HSE06 on r²SCAN geometries gives hexagonal SiC (4H, P6₃mc) with 1.3×10²¹ Be atoms/cm³ occupying 2.78% of the C positions (periodically repeated neutral dopants, k site coordinated by 4 Si, r2SCAN lattice constants of the pristine host, site symmetry 3m, no SOC) (remark: not checked against measurements; another form is close in energy, and other methods may prefer it; the valence band edge is ill-defined) a calculated mean energy of the third-lowest minority-spin impurity band in the gap (above the valence band edge) of 2.07 eV, a calculated bottom of the third-lowest minority-spin impurity band in the gap (above the valence band edge) of 2.00 eV, a calculated top of the third-lowest minority-spin impurity band in the gap (above the valence band edge) of 2.26 eV, a filling of the third-lowest minority-spin impurity band in the gap of 0.0 %, a share on Be of the third-lowest minority-spin impurity band in the gap of 26 % and a share on Be's neighbors of the third-lowest minority-spin impurity band in the gap of 31 %.
TASK on r²SCAN geometries gives the P-4m2 phase of InAlP2 in which carbon substitutes for 12.5% of the indium atoms (1.4×10²¹ dopants per cm³) (long-range-ordered alloy, q = 0 dopant with periodic images, r2SCAN lattice of the undoped host, site point group m, no SOC) (remark: not checked against measurements; another form is close in energy, and other methods may prefer it; the valence band edge is ill-defined) a calculated mean energy of the third-lowest minority-spin impurity band in the gap (above the valence band edge) of 2.46 eV, a calculated bottom of the third-lowest minority-spin impurity band in the gap (above the valence band edge) of 2.10 eV, a calculated top of the third-lowest minority-spin impurity band in the gap (above the valence band edge) of 2.69 eV, a filling of the third-lowest minority-spin impurity band in the gap of 0.0 %, a share on C of the third-lowest minority-spin impurity band in the gap of 15 % and a share on C's neighbors of the third-lowest minority-spin impurity band in the gap of 29 %.